Calculated properties

monoclinic zirconium oxide [No. 14], defect pair of substitutional Ti on the Zr site and substitutional Ge on the Zr site (TiZr–GeZr), charge -2, atom: Ti with 7 O at 1.85 to 2.37 Å, part of the defect / r2SCAN ΔSCF (remark: such values missed their lab check, which had only other elements) / initial-state part of the Ti 2p shift (relative to Ti on Zr's site at charge 0): -0.64 eV